Calculated properties

HgCdTe2 [P-6m2], pressure: 1 GPa
functional: RPBE
remark: doubtful
DOS near E_F (about ±0.2 eV): 0.223 states/eV per atom

BiS2 (bismuth disulfide) [Pa-3]
functional: r2SCAN+D3(BJ)
cell volume per atom: 25.1 Å³ per atom